First-principles data

ωB97X-D3(BJ) predicts that gaseous WO2(OtBu)2⁻ (doublet, anion of: bis(tert-butoxo)dioxotungsten) has a zero-point vibrational energy of 7.002 eV. rev-vdW-DF2//r²SCAN+rVV10 predicts that the ligand transfer F* + B(CH3)3 → CH3* + BF(CH3)2, which hands CH3 to a top Al atom (originally bonded to 3 O and 3 F) on fluorinated α-Al2O3(0001), θ(F) = 15.3 nm⁻² (A = 1.37 nm² per surface cell) (remark: r2SCAN+rVV10 missed its lab check on barriers; a surface atom is also pulled from its site) has an activation barrier relative to the adsorbed state of 2.59 eV, a transition-state energy relative to the separated reactants of 2.33 eV and a reverse barrier from the adsorbed products of 0.57 eV. DFT-r2SCAN predicts that polar orthorhombic (Pca21) Hf0.5Zr0.5O2 with Ga on 12.5% of the cation sites and compensating vacancies on 3.12% of the O sites ((001) film at 0% biaxial strain, one quasi-random Hf14Zr14Ga4O62 cell, uniform polarization reversal with oxygen crossing the cation planes, through Pbcm) (remark: the same calculation in r2SCAN+rVV10 missed its lab check; includes an atom's hop to another site; real films switch at far lower fields) has an intrinsic coercive field for forward switching, from the steepest slope of the energy path of 18.3 MV/cm and a homogeneous-switching coercive field from the path's steepest slope, backward of 13.9 MV/cm. harmonic transition-state theory on optB88-vdW//rev-vdW-DF2 gives the reaction Ir(EtCp)(chd)* → Ir(EtCp)* + chd* on Ir(111) precovered with 7.4 O per nm² (1.61 nm² cell, chd: 1,3-cyclohexadiene) (remark: the same calculation in rev-vdW-DF2 missed its lab check on clean surfaces' barriers; any barrier to entering the layer is left out; DFT didn't follow the whole path; may be too fast, as any rise to the separated fragments isn't counted) a base-10 logarithm of the reaction probability per incident gas molecule at 300 °C, if not blocked by the layer of -3.3. rev-vdW-DF2//r²SCAN+rVV10 predicts that the reaction Fe(CH3)* + Cl* + CH4(g) → Fe(CH3)2* + HCl(g) at a top Fe atom (originally bonded to 5 Cl) on (10-14) facet of FeCl2 (A = 1.50 nm² per surface cell) (remark: not checked against measurements; another spin state is close in energy; includes a rearrangement of the surface; its electronic state is in doubt) has an energy of reaction for ligand uptake of 1.02 eV. RPBE//r²SCAN+rVV10 predicts that the etch step (*O)SiF3 + HF(g) + NH3(g) → *OH + NH3(g) + SiF4(g) (HF breaking the last Si-O back bond, with NH3 as the proton's relay; once the site has reacted with 2 HF) on (10-10) face of α-quartz SiO2 carrying 7.6 vicinal silanol groups per nm² (1.31 nm² slab model) (remark: r2SCAN+rVV10 missed its lab check on barriers; a higher saddle may lie on the way; a proton is already shared or passed in the adsorbed state) has an activation barrier relative to the adsorbed reactants of 1.48 eV. RPBE-D3//r²SCAN+rVV10 predicts that Si2Cl6 on unpassivated hexagonal La2O3(0001) (associative (non-dissociative) adsorption at 0.83 nm⁻²) (remark: not checked against measurements; at best metastable, as a reacted form is lower in r2SCAN+rVV10) has an adsorption energy (negative if bound) of -1.51 eV. harmonic transition-state theory on RPBE//rev-vdW-DF2 predicts that SiH3Cl* → SiH2Cl* + H* on Ni/Si-terminated NiSi(111) with 1.9 Me-amd per nm² (1.54 nm² cell, Me-amd: N,N'-dimethylacetamidinate) (remark: an adsorbed state may be short-lived; the layer rearranges into a higher form than its reference, and a lower one may exist; the search may have missed a lower arrangement of the layer; the barrier may be too low, as DFT didn't follow the whole path; getting through the layer probably has a higher barrier) has a log10 of the rate constant of the forward reaction in s⁻¹ at 200 °C of 10.7, a log10 of the rate constant of the forward reaction in s⁻¹ at 300 °C of 10.8 and a log10 of the rate constant of the forward reaction in s⁻¹ at 400 °C of 10.9.